DFT results

Q: What does rev-vdW-DF2 give for solid Ru(C17H29)(CO)2H (C17H29 has SMILES CC(C)c1c[c-](C(C)C)c(C(C)C)c1C(C)C) (molecular solid, space group C2/c, 4 f.u. per primitive cell, ordered approximation to the disordered crystal)?
A: The crystal density is 1.404 g/cm3, the unique-axis lattice constant is 15.895 Å and the lowest zone-centre optical phonon wavenumber is 32 1/cm.

Task: estimate the GGA-PBEsol result for site-exchange disorder in Al3V (vanadium trialuminide) (No. 139) (D0₂₂ structure, antisite disorder with LRO S = 0.75 (1 ordered, 0 random), initial magnetic moments parallel).
Answer: theoretical density 3.74 g/cm3 and volume change relative to the perfect crystal with the same number of lattice sites (uncertainty at least 0.5 percentage points) 1.5 %